DFT results

At the rev-vdW-DF2 level, Ni(CH3N(CH3)CH2C(CH3)O) adsorbed on Ni/Si-terminated NiSi(010) (axes b < a < c) shows a Ni–N bond distance in the adsorbate of 2.07 Å and a C–N bond distance in the adsorbate of 1.49 Å.